| formula | space group | case | method | remark | result |
|---|---|---|---|---|---|
| gaseous Ru(NMe2)⁺ | - | quintet, cation of: (dimethylamido)ruthenium | PBE0-D3(BJ)//ωB97X-D3(BJ) | the triplet is spin-contaminated, so the true gap may differ much; a ground state's spin is unsure | triplet–quintet electronic energy gap, E(triplet) − E(quintet) 0.04 eV |
| bare tungsten(110) | - | bis(ethylbenzene)molybdenum adsorbed on a full inhibitor layer of butylphosphonic acid (bound by BuPO3H2 → PC4H10O3* + ½ H2; 5.4 per nm²), less one molecule per cell,, 1.48 nm² periodic slab model | transition-state theory on r2SCAN+rVV10 | not checked against measurements; the reference layer relaxed to a lower form; with estimated vibrations | lg(k_des/s⁻¹), molecular desorption, T = 150 °C 12.4 |
| gaseous CH3NH2 | - | - | ωB97X-D3(BJ) | - | magnitude of the dipole moment 1.41 D |
| ZrB2 | P6/mmm | cleavage on the (0001) plane, AlB2-type structure, cut between atomic planes 1.78 Å apart, with Zr outermost on one side and B on the other | r²SCAN | r2SCAN probably overstates the clean faces' magnetism | unrelaxed E_sep (opening δ = 0.15 Å) 0.183 J/m²; unrelaxed E_sep (opening δ = 0.3 Å) 0.639 J/m²; unrelaxed E_sep (opening δ = 0.45 Å) 1.240 J/m²; unrelaxed E_sep (opening δ = 0.6 Å) 1.936 J/m²; unrelaxed E_sep (opening δ = 0.69 Å) 2.369 J/m²; unrelaxed E_sep (opening δ = 0.8 Å) 2.897 J/m² |
| a-InGaZnO (In:Ga:Zn = 3:1:1) | - | O atom (bonded to 4 In; 3.18 Å from the defect) at an O vacancy (charge 0; the missing O was bonded to 3 In; nearest metals In at 1.7 Å, In at 1.8 Å, In at 2.2 Å, In at 3.2 Å and Ga at 3.6 Å) | LAK on r2SCAN geometries | such values missed their lab check; a learned potential made the glass | nuclear quadrupole coupling constant C_Q of ¹⁷O 1.65 MHz |
| Hf₀.₅Zr₀.₅O₂, tetragonal, S.G. P42/nmc, 6.25% of cation sites occupied by Ti | - | epitaxial constraint: polar phase (111), biaxial strain -1%, orientation of lowest energy for this phase, 1 SQS, Hf₁₅Zr₁₅Ti₂O₆₄ | LDA | the same calculation in r2SCAN+rVV10 missed its lab check; the tetragonal cell is distorted, and is tetragonal only on average | direction-averaged clamped-strain static permittivity 35.6; static relative permittivity perpendicular to the film plane, strain held fixed, 4-fold axis inclined about 55° to the normal 35.3; smallest principal value of εr^S (static) 19.6; intermediate principal low-frequency dielectric constant at constant strain, ionic plus electronic 40.1; ε_max^S (static, largest principal value) 47.2 |
| a-InGaZnO (In:Ga:Zn = 3:1:2) | - | O atom (bonded to 3 In and 1 Zn at 2.08 to 2.26 Å), pristine, quenched model 3 | HSE06 on r2SCAN geometries | such values missed their lab check; a learned potential made the glass | nuclear quadrupole coupling constant C_Q of ¹⁷O -2.86 MHz |
| antiferrodistortive TiSrO₃ | - | (V(O) + V(Sr)) complex, charge 0, on the O site with 2 Ti at 1.96 Å and 4 Sr at 2.67 to 2.85 Å, atom: O with 2 Ti at 1.91 to 1.96 Å and 3 Sr at 2.74 to 2.81 Å, 2.8 Å from the defect | r2SCAN ΔSCF | such values missed their lab check | O 1s core-level shift relative to the same site in the perfect crystal 0.15 eV; O 1s binding energy minus its site-averaged value in the defect-free lattice 0.16 eV; initial-state contribution to the O 1s core-level shift relative to the same site in the perfect crystal 0.19 eV; final-state relaxation contribution to the O 1s BE shift from the perfect-lattice value at the same site -0.04 eV |
| HfF4 adsorbed on diamond(100)-(2×1), with one H on each dimer atom | - | coverage 0.99 per nm², intact | ωB97M-V//r2SCAN+rVV10 | not checked against measurements | adsorption energy, defined as E(adsorbate/surface) − E(surface) − E(free adsorbate) -0.35 eV |
| single Ti atom adsorbed on a free-standing β-arsenene monolayer | - | - | r2SCAN+rVV10 | depends on the cell's size; not checked against measurements | binding energy of the free neutral atom to the sheet (positive if bound) 3.88 eV |
| H₂O(ads) → OH(ads) + H(ads) on Si-terminated tetragonal MoSi₂(112) | - | - | optB88-vdW//rev-vdW-DF2 | the same calculation in rev-vdW-DF2 missed its lab check | Ea from the adsorbed reactant 0.40 eV; apparent activation energy relative to the gas-phase reactant -0.02 eV |
| electron-impact fragmentation of PO₂H gas into the anion PO₂⁻ and the atomic cation H⁺ | - | - | PBE0-D3(BJ)//ωB97X-D3(BJ) | not checked against measurements | Eth (thermochemical, 0 K) 13.71 eV |
| wurtzite AlN co-doped with Ca (25% of cation sites) and Hf (25% of cation sites) | - | cell and ions relaxed to zero stress, one Al₂₄Ca₁₂Hf₁₂N₄₈ SQS cell, single ferroelectric domain | GGA-PBEsol | not checked against measurements | C11 221 GPa; C12 129 GPa; C13 108 GPa; C33 134 GPa; C44 74 GPa |
| amorphous In-Ga-Zn oxide (In:Ga:Zn = 1:1:4) | - | Zn atom (bonded to 4 O; 3.50 Å from the defect) at an O vacancy holding two H (charge +2; as one H on metal and a hydroxyl; the missing O was bonded to 1 In and 3 Zn; nearest metals Zn at 1.9 Å, Zn at 2.0 Å, Zn at 2.4 Å, In at 2.6 Å and Ga at 3.1 Å) | r²SCAN | such values missed their lab check; a learned potential made the glass | ⁶⁷Zn NMR quadrupolar coupling parameter C_Q 19.2 MHz; asymmetry ηQ of the quadrupole coupling tensor 0.81 |
| a free-standing (-111) film of 6 cation layers cut from monoclinic (P21/c) ZrO2 | - | bare, doped with 2 La for Zr and 1 O vacancy per 44 Å² cell, dopants in the second cation layer | r2SCAN+rVV10 | not checked against measurements | average effective coordination number of La 7.35; average bond length around lanthanum 2.450 Å; average atoms-in-molecules (AIM) charge on lanthanum 2.13 e; min. La–La pair distance 3.37 Å; separation of the closest La–V_O pair 4.14 Å; bond-vector change averaged over bonds far from the dopants 0.11 Å |
| CH adsorbed on Ir(111) precovered with 5.8 I per nm² | - | 1.03 nm² cell | r2SCAN+rVV10//rev-vdW-DF2 | the same calculation in rev-vdW-DF2 missed its lab check on clean surfaces | formation energy referenced to gas-phase CH₄ and H₂ 0.98 eV; change in adsorption energy relative to the clean surface (positive = weaker binding) 0.57 eV |